First-principles data

| Formula | Symmetry | experiment | Functional | Result |
|---|---|---|---|---|
| monoclinic LaNb₃O₉ | P2₁/m, no. 11 | - | r²SCAN | directionally averaged high-frequency permittivity 5.53 |
| 1T-PtS₂ | - | - | r²SCAN | directionally averaged high-frequency permittivity 14.90; average total dielectric constant (electronic + ionic) 16.2; average polar phonon energy 40 meV; average phonon energy 31 meV |
| tetragonal Ag₂MgSnTe₄ | I-4, no. 82 | - | r2SCAN+rVV10 and r2SCAN | directionally averaged high-frequency permittivity 9.39 |
| monoclinic In₂Se₅ | Cc, no. 9 | - | r²SCAN | directionally averaged high-frequency permittivity 7.70; average total dielectric constant (electronic + ionic) 12.8; average polar phonon energy 16 meV; average phonon energy 16 meV |
| orthorhombic Te₂SO₇ | Pmn2₁, no. 31 | - | r²SCAN | directionally averaged high-frequency permittivity 3.80; average total dielectric constant (electronic + ionic) 14.7; average polar phonon energy 55 meV; average phonon energy 53 meV |
| tetragonal LaBiOS₂ | - | - | r2SCAN+rVV10 and r2SCAN | directionally averaged high-frequency permittivity 11.58 |
| 1T-ZrS₂ | - | electronic permittivity 9.23 (CdI2 type, in the basal plane, 298 K, infrared reflectance), static permittivity 34.5 (CdI2 type, in the basal plane, 298 K, infrared reflectance) | r²SCAN | directionally averaged high-frequency permittivity 8.10; average total dielectric constant (electronic + ionic) 29.1; average polar phonon energy 39 meV; average phonon energy 27 meV |
| half-Heusler HoAuSn | - | - | r²SCAN | directionally averaged high-frequency permittivity 19.47 |
| monoclinic CaV₂O₆ | C2/m, no. 12 | - | r²SCAN | directionally averaged high-frequency permittivity 3.74 |
| HgZnTe2 | P-4m2 | - | r2SCAN+rVV10 and r2SCAN | directionally averaged high-frequency permittivity 10.44 |
| monoclinic Cu₂SiTe₃ | Cc, no. 9 | - | r2SCAN+rVV10 and r2SCAN | directionally averaged high-frequency permittivity 14.43 |
| cubic TiFeRhAl | F-43m, no. 216 | - | r²SCAN | directionally averaged high-frequency permittivity 35.82 |